Computed values

Q: What does r²SCAN+rVV10 give for one W adatom on W(110) with substitutional Zr at x = 0.25 in the first atomic layer (remark: the added element's arrangement is assumed)?
A: The shortest interatomic distance to W at the top of the lowest hopping barrier is 2.29 Å, the height above the topmost atom of the clean surface at the saddle point of the lowest-barrier hop is 1.66 Å, the Bader charge at the saddle point of the lowest-barrier hop is -0.34 e and the absolute Hirshfeld spin moment of the adatom at the saddle point of the easiest hop is 0.30 Bohr magnetons.